Simulation summary

Within r2SCAN+D3(BJ), Rb3P [P6/mmm] (remark: doubtful: it includes the strain energy of another functional's geometry) is found to have a formation energy per atom of -0.22 eV/atom.
In3Ga3SbAs5 [Pmm2] was studied in HSE06, where its formation energy per atom equals -0.35 eV/atom.
Within TM, Ta2GaC [R-3m] is found to have a formation energy per atom of -0.52 eV/atom.
Within PBEsol, CaMgSi2N4 [I-4] is found to have a formation energy per atom of -1.26 eV/atom.
Within TM, Hf3TaP4 [P3m1] is found to have a formation energy per atom of -1.19 eV/atom.
Within PBEsol, Ti5NbAl2C4 [P3m1] is found to have a formation energy per atom of -0.82 eV/atom.
Within optB86b-vdW, ZnCuAg4 [C2/m] (remark: doubtful: it includes the strain energy of another functional's geometry) is found to have a formation energy per atom of 0.02 eV/atom.
Within PBEsol, Sc3Ag2Zn3 [P-62m] is found to have a formation energy per atom of -0.22 eV/atom.
Within BEEF-vdW, HfZrTiSe6 [P312] is found to have a formation energy per atom of -1.24 eV/atom.
Within PET-OMat-S+D3(BJ) (machine-learned potential), Sr4AsSe2I [P2/m] is found to have a formation energy per atom of -1.80 eV/atom.
Within PBEsol, VWIrCu [Pmmm] is found to have a formation energy per atom of -0.08 eV/atom.
Within r2SCAN+D3(BJ), YRh2Sn [I4/mmm] is found to have a formation energy per atom of -0.86 eV/atom.